DFT results

P213 RhSi(100) on I41/a HfGeO4(001) by r2SCAN+rVV10 -> minimum interfacial distance 1.80 Å, interface dipole Δ 0.704 eV
P63/mmc MnTe(10-10) on R-3m NaYS2(0001) by r2SCAN+rVV10 with HSE06 band edges -> valence band lineup (film measured from the substrate) -0.512 eV, conduction band lineup (film measured from the substrate) -2.63 eV
NbBO4(110) [I4_1/amd] on Si3Ge(210) [P-4m2] [diamond structure (310)] by r2SCAN+rVV10 -> ideal work of separation (W_sep) 1.29 J/m^2, minimum interfacial distance 1.67 Å, interface dipole Δ 0.447 eV
MgO2 (Pa-3) by r2SCAN meta-GGA -> shear modulus μ 94 GPa, modulus of elasticity 230 GPa
ZrIr3(111) [Pm-3m] on C(0001) [P6_3/mmc] by r2SCAN+rVV10 -> ideal work of separation (W_sep) 0.746 J/m^2, minimum interfacial distance 2.22 Å, interfacial contact potential 0.441 eV
BaAg2(011) [Imma] on Pd(111) [Fm-3m] by r2SCAN+rVV10 -> ideal work of separation (W_sep) 2.51 J/m^2, minimum interfacial distance 2.65 Å, interfacial contact potential -2.98 eV
PrH2(110) [Fm-3m] on CaBr2(110) [Pnnm] by r2SCAN+rVV10 (remark: this method failed a lab check: work of separation) -> ideal work of separation (W_sep) 0.339 J/m^2
Cmcm BaPd(010) on I4/mcm Zr2Si(101) by r2SCAN+rVV10 -> ideal work of separation (W_sep) 1.35 J/m^2, minimum interfacial distance 2.48 Å, interfacial contact potential -1.32 eV